Calculated properties

Formula, Space group, Functional, (ρλ)_avg over directions [10⁻¹⁶ Ω m²], in-plane ρλ product [10⁻¹⁶ Ω m²], ρ0λ along c [10⁻¹⁶ Ω m²], Polycrystalline Poisson's ratio ν (Hill average), Polycrystalline longitudinal sound velocity [km/s], "Speed of sound (shear waves, polycrystal) [km/s]"
CuAgIrRu, P3m1, DFT-r2SCAN, 7.300, 5.876, 14.16, 0.323, 4.819, 2.462